| formula | case | method | remark | result |
|---|---|---|---|---|
| amorphous Si3N4 with 4.3 NH2 and 4.3 NH per nm² | reaction [C4H10N]H* + Hf(NMe2)4 → [C4H10N]Hf(NMe2)3* + HNMe2 (Hf(NMe2)4 = tetrakis(dimethylamido)hafnium) at a full inhibitor layer of butylamine (bound by BuNH2 → C4H11N*; 1.7 per nm²), less one molecule per cell,, 1.16 nm² cell, gas at 10 Pa | transition-state theory on r²SCAN+rVV10 | not checked against measurements; its edge-sharing tetrahedra may be unusually reactive; one patch of a glass that a learned potential made; the slab has a lower form; with estimated vibrations | common logarithm of the net per-site reaction rate in s⁻¹ at 150 °C, competition from other reactions ignored 0.1; common logarithm of the net per-site reaction rate in s⁻¹ at 250 °C, competition from other reactions ignored -0.6; common logarithm of the net per-site reaction rate in s⁻¹ at 350 °C, competition from other reactions ignored -1.5 |
| bare Ru(0001) | reaction Ru(dmbd)(CO)3 → Ru(dmbd)(CO)2* + CO* (Ru(dmbd)(CO)3 = tricarbonyl(2,3-dimethylbutadiene)ruthenium) at a full inhibitor layer of butylphosphonic acid (bound by BuPO3H2 → PC4H10O3* + ½ H2; 5.7 per nm²), 1.57 nm² cell, gas at 10 Pa | transition-state theory on rev-vdW-DF2//r²SCAN+rVV10 | not checked against measurements; a surface atom is drawn up, over an unknown barrier; from a constrained structure, not a true saddle; includes a rearrangement of the surface; other bonds change too; the final products' energy is unknown; the reference layer relaxed to a lower form; the top may be a constrained point on the way into the layer; with estimated vibrations | common logarithm of the net per-site reaction rate in s⁻¹ at 150 °C, competition from other reactions ignored -68.6; common logarithm of the net per-site reaction rate in s⁻¹ at 250 °C, competition from other reactions ignored -56.0; common logarithm of the net per-site reaction rate in s⁻¹ at 350 °C, competition from other reactions ignored -47.5 |
| amorphous HfO2 with 6.7×10¹⁴ OH/cm² | reaction C6H11O* + H* → C6H12O at a full inhibitor layer of 3-hexyne (bound by hexyne + H* → C6H11*; 2.5 per nm²), lateral cell area: 1.19 nm² | transition-state theory on ωB97M-V//r²SCAN+rVV10 | r2SCAN+rVV10 missed its lab check on layers' densities and losses; one patch of a glass that a learned potential made | common logarithm of the net per-site reaction rate in s⁻¹ at 150 °C, competition from other reactions ignored -0.7; common logarithm of the net per-site reaction rate in s⁻¹ at 250 °C, competition from other reactions ignored 3.1; common logarithm of the net per-site reaction rate in s⁻¹ at 350 °C, competition from other reactions ignored 5.6; common logarithm of the net per-site reaction rate in s⁻¹ at 450 °C, competition from other reactions ignored 7.4 |
| SiOCH model surface of methylated a-SiO2 (2.8 Si-CH3/nm², 1.4 OH/nm²) | reaction [CHO2]* + Ru(tmm)(CO)3 → [CHO2]Ru(tmm)(CO)2* + CO (Ru(tmm)(CO)3 = tricarbonyl(trimethylenemethane)ruthenium) at a full inhibitor layer of HCOOH (bound by HCOOH + OH* → CHO2* + H2O; 1.4 per nm²), lateral cell area 1.45 nm², under 10 Pa of gas | transition-state theory on ωB97M-V//r²SCAN+rVV10 | not checked against measurements; an unconfirmed saddle; one patch of a glass that a learned potential made; the slab may have a lower form; with estimated vibrations | common logarithm of the net per-site reaction rate in s⁻¹ at 150 °C, competition from other reactions ignored -17.5; common logarithm of the net per-site reaction rate in s⁻¹ at 250 °C, competition from other reactions ignored -14.3; common logarithm of the net per-site reaction rate in s⁻¹ at 350 °C, competition from other reactions ignored -12.1 |
| bare W(110) slab | reaction SiH2I2 → SiH2I* + I* at a full inhibitor layer of butanethiol (bound by BuSH → C4H9* + S* + ½ H2; 2.7 per nm²), lateral cell area 1.48 nm², under 10 Pa of gas | transition-state theory on optB88-vdW//r²SCAN+rVV10 | not checked against measurements; from a constrained structure, not a true saddle; other bonds change too; the inhibitors move aside, over an unknown barrier; the top may be a constrained point on the way into the layer; with estimated vibrations | common logarithm of the net per-site reaction rate in s⁻¹ at 250 °C, competition from other reactions ignored -6.2; common logarithm of the net per-site reaction rate in s⁻¹ at 400 °C, competition from other reactions ignored -5.0; common logarithm of the net per-site reaction rate in s⁻¹ at 550 °C, competition from other reactions ignored -4.2 |
| amorphous Al2O3 with 7.2 OH per nm² | reaction [C2H3O2]* + Ru(EtCp)2 → EtCp* + [C2H3O2]Ru(EtCp)* (Ru(EtCp)2 = bis(ethylcyclopentadienyl)ruthenium) at a full inhibitor layer of acetic acid (bound by AcOH + OH* → C2H3O2* + H2O; 5.4 per nm²), 1.11 nm² cell, gas at 10 Pa | transition-state theory on optB88-vdW//r²SCAN+rVV10 | not checked against measurements; crowded by its periodic images; from a constrained structure, not a true saddle; one patch of a glass that a learned potential made; the final products' energy is unknown; the reference layer relaxed to a lower form; the slab has a lower form; with estimated vibrations | common logarithm of the net per-site reaction rate in s⁻¹ at 150 °C, competition from other reactions ignored -51.6; common logarithm of the net per-site reaction rate in s⁻¹ at 250 °C, competition from other reactions ignored -42.2; common logarithm of the net per-site reaction rate in s⁻¹ at 350 °C, competition from other reactions ignored -35.8 |
| bare TiN(100) | reaction [C2H2N3]* + Ru(tmm)(CO)3 → [C2H2N3]Ru(tmm)(CO)2* + CO (Ru(tmm)(CO)3 = tricarbonyl(trimethylenemethane)ruthenium) at a full inhibitor layer of 1,2,4-triazole (bound by triazole → C2H2N3* + ½ H2; 5.6 per nm²), 1.78 nm² cell, gas at 10 Pa | transition-state theory on optB88-vdW//r²SCAN+rVV10 | not checked against measurements; its electronic state is in doubt; with estimated vibrations | common logarithm of the net per-site reaction rate in s⁻¹ at 150 °C, competition from other reactions ignored -7.3; common logarithm of the net per-site reaction rate in s⁻¹ at 250 °C, competition from other reactions ignored -6.4; common logarithm of the net per-site reaction rate in s⁻¹ at 350 °C, competition from other reactions ignored -5.7 |